| crystal | symmetry | system | theory | remark | result |
|---|---|---|---|---|---|
| reaction H$_{2}$O$_{2}$ + Ge(OH)(GeH$_{3}$)$_{3}$ → H$_{2}$O + Ge(OH)(GeH$_{3}$)$_{2}$(OGeH$_{3}$) in aqueous solution | - | 1 molar in pure water, molecules treated as undissociated, explicit solvent omitted | DLPNO-CCSD(T)/CBS//B3LYP-D4 plus ωB97M-V/SMD solvation | checked against only a few measurements | Δ$_{r}$G(25 °C) -368.8 kJ mol⁻¹ |
| amorphous phase of InGaZnO$_{4}$ (270 K/ps quench) | - | Ga atom (bonded to 4 O; 2.49 Å from the defect) at interstitial H (charge -1; as a hydroxyl; nearest metals Ga at 2.5 Å, Zn at 2.6 Å, Ga at 2.6 Å, In at 2.8 Å and Ga at 3.0 Å) | LAK on r2SCAN geometries | such values missed their lab check; a learned potential made the glass; metals trap two of the electrons, and in HSE06 such forms are almost never as stable as charge +1; includes a lasting rearrangement of the glass; the sign means little, as η is near 1 | ⁷¹Ga QCC (C_Q) -22.1 MHz |
| Ga$_{2}$O$_{3}$ with an amorphous structure | - | O atom (bonded to 3 Ga at 1.85 to 1.93 Å) (the higher in coupling of 2 such), defect-free, melt-quenched sample 3 | r2SCAN meta-GGA | such values missed their lab check; a learned potential made the glass | NQCC C_Q for ¹⁷O 5.87 MHz; electric field gradient asymmetry parameter 0.28 |
| amorphous In-Ga-Zn oxide (In:Ga:Zn = 2:2:1) | - | Zn atom (bonded to 4 O; 3.69 Å from the defect) at interstitial H (charge -1; as a hydroxyl; nearest metals In at 2.6 Å, In at 2.6 Å, In at 2.8 Å, Zn at 3.1 Å and In at 3.2 Å) | r2SCAN meta-GGA | such values missed their lab check; a learned potential made the glass; metals trap two of the electrons, and in HSE06 such forms are almost never as stable as charge +1; includes a lasting rearrangement of the glass | ⁶⁷Zn quadrupolar coupling constant C_Q 16.6 MHz; electric field gradient asymmetry parameter 0.56 |
| amorphous Si3N4 | - | reaction Si-N + NH3 → Si-NH2 + H-N of one molecule with one Si-N bond, at one 1.84 Å bond picked as typical, with the attacked Si bonded to 4 N, and the leaving N to 3 Si at angles of 102° and 118° to the bond | PBE0-D3(BJ) on r2SCAN+rVV10 geometries | a learned potential made the glass; the molecule is no longer intact at the start | calculated E$_{g}$(Γ) of the cell in the reactant complex 4.89 eV |
| monoclinic zirconia | P2$_{1}$/c, No. 14 | point defect Ge$_{Zr}$, charge -1, spin 1/2, about C1 symmetry, nucleus: O with 1 Ge at 1.87 Å and 2 Zr at 2.11 to 2.12 Å, 1.87 Å from the atom with the most spin | HSE06 hybrid DFT | this charge is never the stable one | isotropic ¹⁷O HFCC -21.7 MHz; anisotropic ¹⁷O hyperfine coupling constant b (A∥ = a + 2b) -10.0 MHz; electric quadrupole interaction constant eQV_zz/h of O-17 -3.18 MHz; asymmetry parameter η 0.68; site spin magnetisation (Voronoi-cell integration) 0.058 electrons; PAW-sphere s spin population of the atom 0.003 electrons |
| low quartz (silica) | - | point defect Zr$_{Si}$, charge -1, spin 1/2, about C2 symmetry, nucleus: O with 2 Si at 1.61 to 1.63 Å, 3.42 Å from the atom with the most spin, mean of 2 alike | r2SCAN on HSE06 geometries | a lower, rearranged state exists; in a test radical the isotropic part was over 25% off the all-electron value | isotropic ¹⁷O HFCC -7.46 MHz; anisotropic ¹⁷O hyperfine coupling constant b (A∥ = a + 2b) -0.48 MHz |
| isolated neutral He–Si diatomic system | - | lowest-lying state found, measured from the free-atom dissociation limit | scalar-relativistic LDA | not checked against measurements | interatomic potential at 0.25 Å 464.9 eV; interatomic potential at 0.3 Å 329.7 eV; interatomic potential at 0.35 Å 245.6 eV; interatomic potential at 0.4 Å 187.6 eV; interatomic potential at 0.45 Å 144.3 eV; interatomic potential at 0.5 Å 111.0 eV |
| O$_{2}$ adsorbed on a bare Si$_{0.5}$Ge$_{0.5}$(100) slab, p(2×2), dimers buckled | - | coverage 0.82 per nm², reacted: split into O (on Si) and O (on Ge and Si), 1 O-O bond opened | r2SCAN+rVV10 | this method missed its lab check; one random arrangement of the alloy; other products may be lower | energy change on reactive adsorption of the gas-phase molecule (negative if exothermic) -7.37 eV |
| amorphous indium gallium zinc oxide with an atomic ratio of In:Ga:Zn = 1:4:1 | - | O atom (bonded to 3 Ga; 1.55 Å from the defect) at interstitial H (charge +1; as a hydroxyl; nearest metals In at 2.4 Å, Ga at 2.5 Å, Ga at 2.6 Å, Ga at 2.8 Å and Ga at 3.0 Å) | r2SCAN meta-GGA | such values missed their lab check; a learned potential made the glass | NQCC C_Q for ¹⁷O -3.54 MHz; electric field gradient asymmetry parameter 0.60 |
| isolated neutral Ni–W diatomic system | - | spin-polarized (unrestricted), lowest state found | scalar-relativistic r2SCAN | - | ⟨S²⟩(R = 0.35 Å) 2.02; ⟨S²⟩(R = 0.4 Å) 2.03; ⟨S²⟩(R = 0.45 Å) 2.01; ⟨S²⟩(R = 0.5 Å) 2.02; ⟨S²⟩(R = 0.6 Å) 6.01; ⟨S²⟩(R = 0.7 Å) 6.02 |
| amorphous indium gallium zinc oxide with an atomic ratio of In:Ga:Zn = 2:1:1 | - | O atom (bonded to 3 In; 2.75 Å from the defect) at an O vacancy holding one H (charge +1; as H on metal; the missing O was bonded to 2 In and 2 Zn; nearest metals Zn at 1.8 Å, Zn at 2.0 Å, In at 2.3 Å, In at 2.6 Å and Ga at 3.4 Å) | r2SCAN meta-GGA | such values missed their lab check; a learned potential made the glass; the sign means little, as η is near 1 | NQCC C_Q for ¹⁷O 3.70 MHz; electric field gradient asymmetry parameter 0.92 |